Calculated properties

| formula | space group | case | method | remark | E_vac − E_CBM [eV] |
|---|---|---|---|---|---|
| LaOH | F4̄3m | (110) surface, 11.9 Å thick | DFT-HSE06 | - | 0.81 |
| ScSe₂ | - | slab cut parallel to the (001) plane, with a thickness of about 10 Å | DFT-PBEsol | - | 4.31 |
| Pb2OF2 | P42/nmc | (100) surface, 16.3 Å film | DFT-PBEsol | - | 3.37 |
| ThSe₂Cl₂ | C2/m | nanosheet, 2L | vdW-DF-cx | - | 4.43 |
| ordered W₀.₄Mo₀.₆Se₂ | - | nanosheet | TASK | - | 3.58 |
| Zn6S5Te | C2 | (100) surface, 5.8 Å film | DFT-HSE06 | - | 3.23 |
| ordered HfSTe₀.₅Se₀.₅ | - | nanosheet | DFT-PBEsol | - | 5.02 |
| orthorhombic CuGeO₃ | - | nanosheet, 1L | rVV10 | not the ground state | 6.10 |
| PdSnSe₄ | P2/m | nanosheet, 2L | rVV10 | - | 5.27 |
| NbO₂I | - | bromine on the iodine site in a sheet, doped with 12.5% bromine | DFT-r2SCAN | doubtful | 4.87 |
| Pb₄SnSSe₄ | I4/m | (100) surface, 9.5 Å thick | N12-SX | - | 3.17 |
| MgZn2S3 | Imm2 | (010) surface, 11.6 Å film | DFT-HSE06 | - | 3.35 |
| ordered BiSbS₀.₅Te₂.₅ | - | nanosheet | DFT-PBEsol | - | 4.46 |
| ordered W₀.₆Mo₀.₄S₁.₂Se₀.₈ | Cm | nanosheet, 1L | rVV10 | - | 4.06 |
| CsHSe | R3m | (11-20) surface, 8.4 Å film | DFT-HSE06 | - | 1.42 |
| WSTe | - | molybdenum on the tungsten site (6-fold site) in a sheet, substitution level 1/12 | DFT-PBEsol | - | 3.72 |
| BaBePH | P3m1 | (112̄0) surface, 6.0 Å thick | HISS | - | 2.16 |
| Ca3Ga2O6 | I4/mmm | (101) surface, 11.1 Å film | DFT-r2SCAN | - | 3.04 |
| Pb₃Se₂Te | P3̄m1 | (112̄0) surface, 6.6 Å thick | DFT-HSE06 | - | 4.32 |
| BaAg₂SnS₂Se₂ | C2 | (100) surface, 4.1 Å thick | r2SCAN+SOC | - | 3.59 |
| CaAg₂TeSe₄ | Imma | (110) surface, 5.7 Å thick | r2SCAN+rVV10 | - | 4.28 |
| ordered PbSe₀.₅Te₀.₅ | Pmn2₁ | (110) surface, 12.6 Å thick | DFT-r2SCAN | - | 3.93 |
| ordered Cd₀.₅Hg₀.₅S | P3m1 | (112̄0) surface, 6.2 Å thick | DFT-r2SCAN | - | 4.07 |
| Ca₂CdSbBi | Cmc2₁ | (100) surface, 7.0 Å thick | DFT-HSE06 | - | 3.74 |